Simulation summary

formula; space group; theory; result; observed
Cu₂FeGeS₄; I4̄; r²SCAN; "energy above hull 0.0 meV/atom; cohesive energy 3.99 eV/atom; density 4.32 g/cm³"; Cu2FeGeS4 (tetragonal, I-42m): density 4.25 g/cm³ (experimental density)
Sc₂Rh₅GaB₂; P4/mbm; r²SCAN; "plasma frequency 2.55 eV; rms Fermi velocity 3.65 ×10⁵ m/s; resistivity times mean free path 29.6 ×10⁻¹⁶ Ω m²; lowest plasma frequency 2.00 eV; highest plasma frequency 3.40 eV; resistivity times mean free path along best axis 18.1 ×10⁻¹⁶ Ω m²"; -